formula  space group  case  method  remark  result
ordered PbSe$_{0.8}$Te$_{0.2}$  C2/m, no. 12  -  PET-OMat-S (machine-learned potential)  without LO-TO splitting  highest zone-center phonon frequency 128 cm-1
Mo$_2$SSe$_2$Te  P2$_1$/m, no. 11  -  r²SCAN+D3(BJ)  -  formation energy -0.70 eV/atom
WMoN2  Pmm2  -  LDA  doubtful: it includes the strain energy of another functional's geometry  formation energy -0.85 eV/atom
ordered Zr$_{0.5}$Ti$_{0.5}$N  R$\bar{3}$m, no. 166  neutral titanium-site vacancy, 28-atom cell  LDA  -  mean outward shift of the defect site's first shell of neighbours 0.111 Å; largest shift of a host atom 0.116 Å
PtNiGe$_2$  P2$_1$/c, no. 14  -  PBEsol  -  density of states within about 0.4 eV of the Fermi level 0.298 states/eV per atom
Ge$_2$SiN$_4$  R3m, no. 160  aluminum on the silicon site (6-fold site), 1 in 4  PBEsol  -  lattice constant a 5.731 Å; lattice constant c 14.02 Å; mean distance from the doped site to its 6 nearest neighbours 1.993 Å; change in volume per atom 1.144 %
Heusler VCo$_2$Sn  -  -  r2SCAN  -  density of states within about 0.4 eV of the Fermi level 0.631 states/eV per atom; spin polarisation near the Fermi level 96.22 %; largest spin moment on one atom 1.191 μB
Hf$_5$NbCN$_5$  P3m1, no. 156  zirconium on the hafnium site (site 4 of 5), 1 in 15  r²SCAN+D3(BJ)-ATM  doubtful: it includes the strain energy of another functional's geometry  substitution energy 0.04 eV
Ba$_2$SrCaZr$_4$O$_{12}$  I4/mmm, no. 139  -  r2SCAN  doubtful: the cell and its end members may not have kept one structure  energy of mixing from BaSrZr2O6 and BaCaZr2O6 in the P4/mmm structure 0.414 meV/atom
ordered Si$_{2.5}$Ge$_{0.5}$N$_4$  Pm, no. 6  carbon on the nitrogen site (site 1 of 8), 1 in 16  PBE+D3  -  computed widest gap near the Fermi level 2.102 eV; computed gap between filled and empty levels 0.444 eV
rock-salt CaTe  Fm-3m  (110) surface, 11.1 Å film  PBEsol  -  mean distance to the nearest neighbour 3.089 Å; distance between the film's outermost nuclei 9.068 Å; shortest distance between two atoms 3.023 Å
W3MoSe6Te2  P3m1  Cl substituting for Te (site 2 of 2), 1 in 8  r²SCAN+rVV10  doubtful  net spin moment of the cell 0.125 μB; largest spin moment on one atom 0.024 μB
ordered AlAs$_{0.5}$Sb$_{0.5}$  P$\bar{4}$m2, no. 115  neutral aluminum-site vacancy (next to 2 As and 2 Sb), 32-atom cell, from the pure elements  PET-OMat-S (machine-learned potential)  -  formation energy 2.87 eV
ThPdSn  F$\bar{4}$3m, no. 216  -  TPSS  -  computed band gap 0.25 eV
alpha-CsPbI$_3$  -  -  GW (G0W0 from PBE)  -  computed band gap 2.07 eV
TiMo$_2$Si$_6$  C222, no. 21  neutral boron interstitial, 36-atom cell, from the pure elements  PET-OMAD-S (machine-learned potential)  -  formation energy 1.52 eV